[SevenNet-0 (machine-learned potential)] GST124 (R3m), Zn on the Sb site (Zn_Sb) (site 1 of 2), 1 in 8 (remark: doubtful: it includes the strain energy of another functional's geometry): substitution energy = -0.13 eV
[r²SCAN+SOC] LaYGa2 (P4/mmm), (110) surface plane, 5.1 Å film: calculated band gap = 0.00 eV
[DFT-PBEsol] Y6Bi3TeSe2 (C2/m), (010) surface plane, 6.4 Å film: work function = 3.40 eV
[DFT-r2SCAN] Li3Cu2O4 (C2/m): density of states within about 0.4 eV of the Fermi level = 0.215 states/eV per atom, spin polarisation near the Fermi level = 96.79 %, largest spin moment on one atom = 0.336 μB
[HISS] La5In3 (I4/mcm), (101) surface plane, 11.0 Å film: density of states within about 0.2 eV of the Fermi level = 0.765 states/eV per atom
[WC] Ag5Sn (Cmmm), (100) surface, 8.4 Å film (remark: doubtful): work function = 4.23 eV
[DFT-r2SCAN] ScAlN2 (R3m), C substituting for N (next to 4 Sc), 1 in 16: substitution energy = 4.87 eV
[r²SCAN+D3(BJ)] Ca2VO3 (Immm), neutral missing Ca atom (Va_Ca), 36-atom cell: net spin moment of the cell = 2 μB, largest spin moment on one atom = 2.350 μB
[DFT (LDA)] IrRh2NiAl4 (R-3m), neutral missing Ir atom (v_Ir), 32-atom cell: density of states within about 0.4 eV of the Fermi level = 0.423 states/eV per atom
[DFT-HSE06] iron monoboride (Cmcm), Be on the Fe site (Be_Fe), 1 in 12: density of states within about 0.4 eV of the Fermi level = 0.269 states/eV per atom, spin polarisation near the Fermi level = -18.88 %, net spin moment of the cell = 25.08 μB, largest spin moment on one atom = 2.596 μB
[DFT-PBEsol] monoclinic tungsten diphosphide, Bi on the W site (Bi_W), 1 in 12: substitution energy = 5.35 eV
[HSE12s] AgCdInSe3 (Cm), (010) surface plane, 4.3 Å film: calculated smallest direct gap = 2.436 eV